When I bound to the Ni vacancy in cubic trinickel aluminide (Pm-3m, no. 221) is calculated with PBEsol on rescaled r²SCAN geometries (remark: not checked against measurements; run without spin, though r2SCAN would give the crystal moments; the lowest interstitial has a host atom off its site, which may take a high barrier to reach; in the undisturbed crystal it would dissolve less, bind to vacancies much more strongly and perhaps move faster; the small cell strains the interstitial, raising its energy), the log10 of the vacancies per host atom needed to trap half of the I (100 °C) is -69.0, the log10 of the vacancies per host atom needed to trap half of the I (400 °C) is -37.9 and the log10 of the vacancies per host atom needed to trap half of the I (800 °C) is -23.4. We ran RPBE on rescaled r²SCAN geometries on I bound to the Al vacancy in tetragonal TiAlN2 (I41/amd, no. 141) (remark: not checked against measurements; the small cell strains the interstitial, raising its energy; the lone vacancy reconstructs, with one Ti atom moved from its own site to a site of Al) and found that its log10 of the vacancies per host atom needed to trap half of the I (100 °C) is -49.7, its log10 of the vacancies per host atom needed to trap half of the I (400 °C) is -27.5 and its log10 of the vacancies per host atom needed to trap half of the I (800 °C) is -17.2.